{"compound": "Si", "system": "pair made of a Co interstitial defect and Ge at a substitutional site, charge +1, spin 1, about C2v symmetry, nucleus: Si with 3 Si at 2.35 Å and 1 Ge at 2.39 Å, 4.58 Å from the atom with the most spin, mean of 2 alike", "method": "DD-PBE0 on HSE06 geometries", "local spin population from Voronoi analysis [electrons]": 0.010}
{"compound": "beta-Si3N4", "space_group": "P63/m", "system": "Mg on Si's site next to O on N's site, charge 0, spin 1/2, on the N site with 3 Si at a mean 1.74 Å, about C1 symmetry, nucleus: Si with 4 N at 1.73 to 1.74 Å, 3.34 Å from the atom with the most spin", "method": "DD-PBE0 on HSE06 geometries", "local spin population from Voronoi analysis [electrons]": 0.000}
{"compound": "alpha-quartz SiO2", "space_group": "P3221", "system": "Ir on Si's site, charge +2, spin 1/2, about C2 symmetry, nucleus: Si with 4 O at 1.58 to 1.74 Å, 3.2 Å from the atom with the most spin, mean of 2 alike", "method": "r2SCAN on HSE06 geometries", "local spin population from Voronoi analysis [electrons]": 0.003}
{"compound": "4H-SiC", "system": "pair made of a F interstitial defect and N substituting for C, 4H polytype, charge +1, spin 1/2, on the quasi-cubic site of C, about Cs symmetry, nucleus: F with 2 Si at 1.63 to 2.00 Å, part of the defect, 1.95 Å from the atom with the most spin", "method": "HSE06", "remark": "this charge is never the stable one", "local spin population from Voronoi analysis [electrons]": 0.082, "local s-channel spin population (PAW-sphere projection) [electrons]": 0.006, "Np↑ − Np↓ in the atom's PAW sphere [electrons]": 0.071}
{"compound": "zinc-blende GaAs", "space_group": "F-43m", "system": "interstitial N, charge 0, spin 1/2, about C2v symmetry, nucleus: Ga with 4 As at 2.46 to 2.49 Å, 6.28 Å from the atom with the most spin, mean of 2 alike", "method": "DD-PBE0 on HSE06 geometries", "local spin population from Voronoi analysis [electrons]": 0.008}
{"compound": "ZnO", "system": "Cu substituting for Zn, charge +1, spin 1, about C1 symmetry, nucleus: Cu with 4 O at 1.88 to 1.91 Å, part of the defect and with the most spin", "method": "HSE06", "local spin population from Voronoi analysis [electrons]": 1.006, "local s-channel spin population (PAW-sphere projection) [electrons]": -0.009, "Np↑ − Np↓ in the atom's PAW sphere [electrons]": 0.018, "d-projected spin magnetization within the atom's PAW sphere [electrons]": 0.978}
{"compound": "orthorhombic HfO2", "space_group": "Pca21", "system": "pair made of an O vacancy defect and an O vacancy defect, charge +1, spin 1/2, on the O site with 3 Hf at a mean 2.10 Å and the O site with 4 Hf at a mean 2.18 Å, about C1 symmetry, nucleus: Hf with 6 O at 2.03 to 2.20 Å, 5.12 Å from the atom with the most spin", "method": "PBEsol on HSE06 geometries", "remark": "the electron may be partly the host's own", "local spin population from Voronoi analysis [electrons]": 0.025}
{"compound": "sinoite (Si2N2O)", "system": "pair made of a H interstitial defect and a N-on-O antisite defect, charge -1, spin 1/2, about Cs symmetry, nucleus: Si with 1 O at 1.63 Å and 3 N at 1.71 to 1.73 Å, 3.02 Å from the atom with the most spin, mean of 2 alike", "method": "PBEsol on HSE06 geometries", "remark": "this charge is never the stable one", "local spin population from Voronoi analysis [electrons]": 0.017}